DFT results

freestanding (111)-oriented monoclinic ZrO2 (P21/c) thin film with a thickness of 5 cation layers, surface excess of 4 O per 49 Å² on each side, as peroxo species by r2SCAN+rVV10 (remark: not checked against measurements) -> CN_eff (cation layer 1 from the surface, two-face average) 7.0, CN_eff (cation layer 2 from the surface, two-face average) 6.6, CN_eff (cation layer 3 from the surface, two-face average) 6.7
atomic F adsorbed on bare α-MoO3(010), coverage 0.77 per nm² by HSE06-D3//r2SCAN+rVV10 (remark: not checked against measurements) -> adsorption energy, negative when adsorption is favourable -0.37 eV, adsorption energy E_ads, with ½ E(F2) as the adsorbate reference 0.40 eV
α-cristobalite SiO2(101) with 4.9 single silanols per nm², reaction O-Sn(NMe2)3* + O3 → O-Sn(NMe2)2(NMeCH2-OOOH)* (oxidant's insertion; following O-H* + Sn(NMe2)4 → O-Sn(NMe2)3* + HNMe2; the grafted Sn is bonded to one O of the surface), 1.63 nm² cell by r2SCAN+rVV10 (remark: not checked against measurements; a higher saddle may lie on the way; a lower path may exist; an electron probably moves on adsorption; one determinant describes ozone poorly; the surface has already gained unpaired spins) -> forward reaction barrier from the adsorbed state 0.75 eV, overall activation energy, largest rise from any state to a later one 0.75 eV
Si-terminated tetragonal WSi2(112) surface with one Si atom at 2.5 Å depth replaced by Al by rev-vdW-DF2 (remark: this method missed its lab check on pure metals) -> E_sub (Al replacing Si, solid Al and Si as references) 0.19 eV, segregation energy E_seg with respect to the same type of site at a depth of 4.4 Å (negative if this site is favoured) 0.01 eV